{"compound": "Al6Ge5", "space_group": "R-3c", "system": "start: r²SCAN", "method": "G0W0@r²SCAN", "least direct gap by G0W0 from r2SCAN [eV]": 1.13, "excess of the least direct gap over the band gap by G0W0 from r2SCAN [eV]": 0.26}
{"compound": "Cu2MgLa2", "space_group": "P4/mbm", "method": "r²SCAN+rVV10", "elongation of the equilibrium shape": 1, "flatness of the equilibrium shape": 1.05, "share of the equilibrium shape on its main form of face [%]": 37, "mean surface energy of the equilibrium shape [J/m²]": 1.077, "formation energy of a 5 nm particle [eV per atom]": 0.047, "sphericity of the equilibrium shape": 0.96}
{"compound": "ordered Cd0.2Zn0.8Te", "space_group": "P3m1", "system": "P atom occupying a Te lattice site (P(Te))", "method": "r²SCAN+rVV10, against HSE06's band edges", "defect's acceptor level, above the valence-band top [eV]": 0.31, "defect's deepest level, from the nearer band edge [eV]": 0.31, "peak of the defect's emission [eV]": 1.43, "defect's classical barrier to capture [eV]": 4.55}
{"compound": "InZn3CuS5", "space_group": "P1", "method": "the study of doping limits (r²SCAN, against HSE06's band edges)", "n-type doping limit below the conduction-band bottom [eV]": 0.637, "p-type doping limit above the valence-band top [eV]": 0.52}
{"compound": "ZrBa2O4", "space_group": "Pbam", "method": "r2SCAN", "net moment [μB/atom]": 0.00}
{"compound": "ScBi6Y17O36", "space_group": "P1", "system": "(001) surface", "method": "r2SCAN", "remark": "may be polar", "surface energy [J/m2]": 1.10}
{"compound": "TaSc4N5", "space_group": "Immm", "method": "r2SCAN", "volume [Å³/atom]": 11.1}
{"compound": "Eu4Sb2O", "space_group": "I4/mmm", "system": "(001) surface", "method": "r²SCAN+rVV10", "surface energy [J/m2]": 0.58}
{"compound": "Nb5Mg2O9", "space_group": "P4/mmm", "method": "r2SCAN", "energy of formation [eV/atom]": -2.29}
{"compound": "HgCu2SiSe3S", "space_group": "Pmn2_1", "method": "HSE06", "calculated band gap [eV]": 1.21}
{"compound": "ordered ZnTe0.75Se0.25", "space_group": "P-43m", "method": "HSE06+D3", "energy of formation [eV/atom]": -0.59}
{"compound": "Cu3Mo2O9", "space_group": "Pnma", "method": "harmonic phonons (r²SCAN, with PBEsol+U's Born charges)", "lowest optical phonon at Γ (negative if imaginary) by r2SCAN [cm⁻¹]": 20, "highest phonon at Γ without the LO shift by r2SCAN [cm⁻¹]": 996, "lowest phonon among the waves that double the cell (negative if imaginary) by r2SCAN [cm⁻¹]": 23, "most imaginary phonon (negative, or 0 if there is none) by r2SCAN [cm⁻¹]": 0, "top of the phonon spectrum by r2SCAN [cm⁻¹]": 998, "mean phonon frequency by r2SCAN [cm⁻¹]": 362}